formula	case	functional	remark	result
dried a-SiO2 slab with a free OH coverage of 1.4 nm⁻² and strained Si exposed at the surface	C atom (in C6H16HfN2; bonded to 3 H and N; C-N 1.44 Å) of reacted Hf(NEtMe)4 (split into C6H16HfN2 (on O and Si) and 2 × C3H8N (on Si)), coverage 0.69 per nm²	r2SCAN ΔSCF on r2SCAN+rVV10 geometries	not checked against measurements; one small patch, and a learned potential made the glass; the surface is metastable, as it has a lower form; other products may be lower	C 1s CLS referenced to C bonded to 3 H and N in free Hf(NMeEt)4, average of 4 like atoms 0.48 eV; initial-state part of the C 1s shift relative to C bonded to 3 H and N in gaseous Hf(NEtMe)4, a mean over 4 such atoms 0.94 eV; screening contribution to the C 1s CLS relative to gas-phase TEMAHf (C bonded to 3 H and N, averaged over 4 such atoms) -0.46 eV
hydroxylated α-Al2O3(0001) termination with 15.3 μ-OH/nm²	C atom (in C3H8HfN; bonded to 3 H and N) of the adsorbed product of the step O-H* + (O)2Hf(NEtMe)2* → (O)3Hf(NEtMe)* + HNEtMe (earlier: Hf(NEtMe)4 binds at O-H and loses NEtMe as HNEtMe, then the grafted group loses NEtMe as HNEtMe to another O-H), coverage 0.73 per nm²	HSE06 ΔSCF on r2SCAN+rVV10 geometries	not checked against measurements; the product may have lower forms	C 1s CLS referenced to C bonded to 3 H and N in free Hf(NMeEt)4, average of 4 like atoms -0.97 eV
beta-Si3N4 (0001) (clean surface)	C atom (bonded to H and C, and to Si of the surface) of intact adsorbed dicobalt hexacarbonyl tert-butylacetylene, coverage 0.67 per nm²	HSE06 ΔSCF on r2SCAN+rVV10 geometries	not checked against measurements; the surface is metastable, as it has a lower form; partly dissociated, with a bond stretched by over 18%; at best metastable, as a reacted form is lower; a bond of the surface opens	core-level C 1s binding-energy shift (relative to C bonded to H, C and 2 Co in gaseous CCTBA) -2.24 eV
hydroxylated monoclinic (-111) HfO2 with surface densities of 2.3 × 10¹⁴ cm⁻² terminal OH, 2.3 × 10¹⁴ cm⁻² bridging OH and 2.3 × 10¹⁴ cm⁻² H2O	C atom (in C9H17N2Zr; bonded to H, 2 C and Zr; one of 5 alike) of the adsorbed product of the step O-H* + ZrCp(NMe2)3 → O-Zr(C5H5)(NMe2)2* + HNMe2, coverage 0.76 per nm²	r2SCAN ΔSCF on r2SCAN+rVV10 geometries	not checked against measurements; the product may have lower forms	shift in C 1s binding energy relative to the C with H, 2 C and Zr neighbours in gaseous ZrCp(NMe2)3 -0.50 eV; initial-state part of the C 1s shift (relative to C bonded to H, 2 C and Zr in gaseous ZrCp(NMe2)3) 0.30 eV; final-state (screening) part of the C 1s shift (relative to C bonded to H, 2 C and Zr in gaseous ZrCp(NMe2)3) -0.80 eV
2×1-reconstructed Si(100) slab with both atoms of every dimer singly F-terminated	C atom (bonded to 3 H and Al; C-Al 1.95 Å) of intact adsorbed AlMe3, coverage 0.85 per nm²	r2SCAN ΔSCF on r2SCAN+rVV10 geometries	not checked against measurements; at best metastable, as a reacted form is lower	C 1s core-electron binding energy shift (ΔCEBE) relative to C attached to 3 H and Al in an isolated Al(CH3)3 molecule -1.01 eV; initial-state term of the carbon 1s core-level shift (CLS), taking carbon bonded to 3 H and Al in an isolated Al(CH₃)₃ molecule as zero 0.04 eV; screening (final-state) component of the C 1s XPS shift relative to C bonded to 3 H and Al in free Al(CH3)3 molecules -1.05 eV